DFT results

With optB88-vdW, we obtain for a (110)-oriented CrNi4 surface in I4/m, No. 87 (11.7 Å film) (remark: doubtful: it includes the strain energy of another functional's geometry) a surface formation energy of 3.07 J/m2. Calculations on a (010) thin film of Mn2Ir (about 7 Å thick, with Co for the outermost Ir) with DFT (r2SCAN) yield a calculated band gap of 0.00 eV. Calculations on a chromium dopant on an aluminum site in chalcopyrite AgAlTe2 (1 in 10) with PBEsol+SOC yield a total spin magnetic moment of the cell of 3.045 μ_B, a maximum local spin moment of 3.292 μ_B and a maximum absolute m_orb over all atomic sites of 0.042 μ_B. Calculations on RhPdCu6 in P4/mmm, No. 123 with hybrid DFT (HSE06) yield a density of states within about 0.4 eV of the Fermi energy of 0.362 states/eV per atom. With r2SCAN+SOC, we obtain for Ti4Pt5Zn in P4/mmm, No. 123 (remark: doubtful: it includes the strain energy of another functional's geometry) a formation energy from the elements of -0.90 eV atom⁻¹. With hybrid DFT (HSE06), we obtain for ScIn2AlN4 in I-4, No. 82 a calculated band gap of 2.78 eV. Calculations on Ba2Ca7Se3Te6 in Cm, No. 8 with DFT (PBEsol) yield a formation energy from the elements of -1.76 eV atom⁻¹. With DFT (r2SCAN), we obtain for Zr4IrPt in P4/mcc a formation energy from the elements of -0.78 eV atom⁻¹. Calculations on V4Pd3 in P6/mmm, No. 191 with mBEEF (remark: doubtful: it includes the strain energy of another functional's geometry) yield a formation energy from the elements of -0.06 eV atom⁻¹. With DFT (PBEsol), we obtain for a (11-20)-oriented CsReCl6 surface in R-3, No. 148 (4.7 Å film) (remark: doubtful: the gap is so narrow that the bands may be crossed or inverted) a calculated band gap of 0.03 eV. With r2SCAN+rVV10, we obtain for the (101) surface of PtNi5 in P4/mmm (12.5 Å film) a WF of 4.59 eV. Calculations on the (11-20) surface of YSc2N in R-3m (4.9 Å film) with DFT (PBEsol) yield a density of states within about 0.2 eV of the Fermi energy of 1.311 states/eV per atom.